DFT results

DFT-r2SCAN predicts that Sn replacing Ga, plus added H, near the interface of an amorphous Al2O3 layer on amorphous InGaZnO4 (z = 0.6 Å into amorphous InGaZnO4, with z = 0 at interface 1) (remark: one site in one model; shallow levels aren't counted) has a stable charge q between the valence and conduction band edges of a-InGaZnO4 of 2 e.
DFT-r2SCAN predicts that an O vacancy with added 2 F near the interface of amorphous SiO2 on amorphous InGaZnO4 (model 2) (1.8 Å into the amorphous SiO2 from interface 2) (remark: one site in one model; shallow levels aren't counted) has a stable charge q between the valence and conduction band edges of a-InGaZnO4 of 0.00 e.